Computed values

At the r2SCAN+rVV10 level, tetragonal Nb₅Se₄(110)/tetragonal Ti₅Se₄(110) shows a separation work of 1.78 J m-2, a shortest film–substrate distance of 2.53 Å and a work function difference (film minus the substrate) of 0.0544 eV.
At the r2SCAN+rVV10 level, F-43m CdSe(110) on P4/nmm Ba2OTe(001), fit 2 shows a separation work of 0.409 J m-2, a shortest film–substrate distance of 2.95 Å and an interface dipole potential step ΔV of 1.66 eV.
At the r2SCAN+rVV10 level, P6/mmm YGa2(11-20) on Fm-3m Cu(110), fit 3 shows a separation work of 2.78 J m-2, a shortest film–substrate distance of 2.32 Å and a work function difference (film minus the substrate) of -0.0938 eV.
According to r2SCAN+rVV10, GaSe(0001) (P6₃/mmc)/hexagonal In₂Se₃(101̄0) has a separation work of 0.195 J m-2, a shortest film–substrate distance of 3.55 Å and an interface dipole potential step ΔV of -0.172 eV.
At the r2SCAN+rVV10 level, cubic Pt(111)/cubic RuAl(111) shows a separation work of 4.77 J m-2, a shortest film–substrate distance of 2.36 Å and a work function difference (film minus the substrate) of 1.22 eV.
At the r2SCAN+rVV10 level, orthorhombic K₂PtS₂(001)/monoclinic BiVO₄(010) shows a separation work of 0.591 J m-2, a shortest film–substrate distance of 2.66 Å and an interface dipole potential step ΔV of -2.91 eV.
According to r2SCAN+rVV10, cubic YN(100)/hexagonal AlN(101̄0) has a separation work of 1.64 J m-2, a shortest film–substrate distance of 2.00 Å and an interface dipole potential step ΔV of -1.66 eV.
At the r2SCAN+rVV10 level, orthorhombic SnS(100)/monoclinic HfS₃(001) shows a separation work of 0.287 J m-2, a shortest film–substrate distance of 3.45 Å and an interface dipole potential step ΔV of 0.0356 eV.
According to r2SCAN+rVV10, CuAu(101) in contact with TiO₂(110) (brookite type) (remark: this method failed a lab check: a work of adhesion's change between two substrates) has an ideal work of separation (W_sep) of 0.680 J m-2, a work of adhesion Wad (at most 2γ_metal) of 0.676 J m-2 and an equilibrium wetting angle θeq of 121 deg.
According to r2SCAN+rVV10, hexagonal V₂AlC(0001)/hexagonal Y₅Ge₃(0001) has a separation work of 3.32 J m-2, a shortest film–substrate distance of 2.49 Å and a work function difference (film minus the substrate) of 1.30 eV.
At the r2SCAN+rVV10 level, cubic VN(100)/tetragonal BiOI(001) (remark: this method failed a lab check: work of separation) shows a separation work of 0.514 J m-2.
At the r2SCAN+rVV10 level, cubic LaBi(100)/cubic ScPtSb(110) (remark: this method failed a lab check: work of separation) shows a separation work of 1.25 J m-2.
At the r2SCAN+rVV10 level, Fm-3m Rh2P(110) on R-3m Ba3V2O8(01-12) (remark: this method failed a lab check: work of separation) shows a separation work of 0.795 J m-2.
At the r2SCAN+rVV10 level, cubic TbHg(100)/cubic BaF₂(111) (remark: this method failed a lab check: work of separation) shows a separation work of 0.945 J m-2.
According to r2SCAN+rVV10, tetragonal TaNi₂(001)/monoclinic Al₂O₃(100), coincidence cell 2 (remark: this method failed a lab check: work of separation) has a separation work of 0.709 J m-2.
According to r2SCAN+rVV10, tetragonal SrTiN₂(001)/orthorhombic CuSbS₂(001) has a separation work of 0.823 J m-2, a shortest film–substrate distance of 1.91 Å and an interface dipole potential step ΔV of -1.52 eV.
According to r2SCAN+rVV10, tetragonal La₂BiO₂(101)/cubic GeTe(111) (remark: this method failed a lab check: work of separation) has a separation work of 0.880 J m-2.
At the r2SCAN+rVV10 level, cubic NaCl(100)/cubic ZnSe₂(100) shows a separation work of 0.201 J m-2, a shortest film–substrate distance of 3.30 Å and an interface dipole potential step ΔV of -0.129 eV.
According to r2SCAN+rVV10, P63/mmc PtSn(10-11) on Pnnm RuP2(101) (remark: this method failed a lab check: work of separation) has a separation work of 2.65 J m-2.
At the r2SCAN+rVV10 level, cubic Pt(100)/hexagonal PdTe(101̄0) shows a separation work of 2.70 J m-2, a shortest film–substrate distance of 2.53 Å and a work function difference (film minus the substrate) of 0.848 eV.
At the r2SCAN+rVV10 level, rhombohedral CaSnO₃(011̄2)/cubic Si(110) shows a separation work of 1.85 J m-2, a shortest film–substrate distance of 1.62 Å and an interface dipole potential step ΔV of -2.12 eV.
At the r2SCAN+rVV10 level, rhombohedral MgAl₂Se₄(0001)/orthorhombic Ca₂SnO₄(010) shows a separation work of 0.378 J m-2, a shortest film–substrate distance of 3.12 Å and an interface dipole potential step ΔV of -0.763 eV.
At the r2SCAN+rVV10 level, hexagonal Mg(0001)/W(111) (Pm3̄n) shows a separation work of 2.99 J m-2, a shortest film–substrate distance of 2.67 Å and a work function difference (film minus the substrate) of -0.633 eV.
At the r2SCAN+rVV10 level, R-3m Sb2Te2Se(0001) on I41/a CaZnF4(112) shows a separation work of 0.271 J m-2, a shortest film–substrate distance of 3.07 Å and an interface dipole potential step ΔV of -0.354 eV.